First-principles data

DFT (PBEsol) run on niobium titanium selenide (Nb2TiSe6), Se-site P (next to 1 Nb and 2 Ti) in a sheet, site fraction 1/18 (remark: doubtful) finished: substitution energy = 1.23 eV
r2SCAN meta-GGA run on Ba2AuZn3 (space group Fmmm), Ga substituting for Au, 1 in 4 (remark: doubtful) finished: substitution energy = 0.55 eV
DFT (PBEsol) run on Cu2CdSiSe4 (space group I-42m), Sb substituting for Se, 1 in 16 finished: substitution energy = 1.56 eV
r2SCAN meta-GGA run on In6PAsSb4 (space group P1), Sb-site Te (site 3 of 4), site fraction 1/8 (remark: doubtful) finished: substitution energy = 0.02 eV
HSE06 hybrid DFT run on sapphire (Al2O3), Al-site Fe, site fraction 1/16 (remark: doubtful: two programs disagree under PBEsol) finished: substitution energy = 4.01 eV
r2SCAN+rVV10 run on In2Al2As3Sb (space group P3m1), Sb-site Ge, site fraction 1/4 finished: substitution energy = 0.89 eV
r2SCAN meta-GGA run on In2Ga4P5As (space group R3), P-site Ge (next to 4 Ga), site fraction 1/10 finished: substitution energy = 1.43 eV
HSE06 hybrid DFT run on TaTe4 (space group C2/c), Pd substituting for Ta, 1 in 6 (remark: doubtful: it includes the strain energy of another functional's geometry) finished: substitution energy = 1.46 eV
MS-PBEl run on Ta5Si3 (space group Fmmm), Co substituting for Si (site 1 of 3), 1 in 12 (remark: doubtful: it includes the strain energy of another functional's geometry) finished: substitution energy = 1.43 eV
r2SCAN+rVV10 run on WMo3Se6Te2 (space group Cm), P substituting for Se (site 1 of 3), 1 in 12 finished: substitution energy = 1.26 eV
DFT (PBEsol) run on alpha-MoB2, B-site F, site fraction 1/16 finished: substitution energy = 1.81 eV
r2SCAN meta-GGA run on SnSi6C2Ge5 (space group R3m), Si-site Ga (site 5 of 6), site fraction 1/18 finished: substitution energy = 0.24 eV
r2SCAN meta-GGA run on zirconium iron antimonide (Zr5FeSb3) (space group P63/mcm), Fe-site Ni, site fraction 1/4 (remark: doubtful) finished: substitution energy = -0.91 eV
HSE06 hybrid DFT run on In3Ga4PAs6 (space group Cm), Ga-site Si (site 3 of 4), site fraction 1/12 (remark: doubtful: it includes the strain energy of another functional's geometry) finished: substitution energy = 1.66 eV
PET-OMAD-S (machine-learned potential) run on hafnium iron telluride (Hf6FeTe2) (space group P31m), Te-site P, site fraction 1/6 finished: substitution energy = -1.22 eV
r2SCAN meta-GGA run on W-Mo compound W3Mo5 (space group Im-3m), Mo-site Pb (next to 8 Mo), site fraction 1/20 finished: substitution energy = 2.25 eV
DFT (PBEsol) run on Mg2Cd3S4Te (space group I-4m2), Cd-site Ga (next to 4 S), site fraction 1/15 finished: substitution energy = 0.92 eV
SevenNet-0 (machine-learned potential) run on V-Ni-In compound VNi5In (space group P4/mmm), Ni-site Mn (10-fold site), site fraction 1/20 finished: substitution energy = 0.24 eV
MACE-MPA-0 (machine-learned potential) run on calcium palladium arsenide (Ca2Pd6As3) (space group P31m), Ca-site Cd, site fraction 1/6 finished: substitution energy = 2.63 eV
DFT-LDA run on Sc5GeS5 (space group C2/m), S-site Se (site 2 of 3), site fraction 1/20 (remark: doubtful: it includes the strain energy of another functional's geometry) finished: substitution energy = 0.76 eV
r2SCAN+D3(BJ) run on InGaBAs3 (space group Imm2), As-site Ge (next to 2 B), site fraction 1/15 finished: substitution energy = 0.69 eV
MS0 run on GaAlBN3 (space group P21), B-site Ge, site fraction 1/6 (remark: doubtful: it includes the strain energy of another functional's geometry) finished: substitution energy = 4.75 eV
WC run on lonsdaleite Ge, substitutional Bi impurity, site fraction 1/48 (remark: doubtful: it includes the strain energy of another functional's geometry) finished: substitution energy = 1.03 eV
r2SCAN meta-GGA run on titanium zirconium tantalum selenide (TiZrTaSe6), Ti-site Co in a sheet, site fraction 1/4 finished: substitution energy = 3.28 eV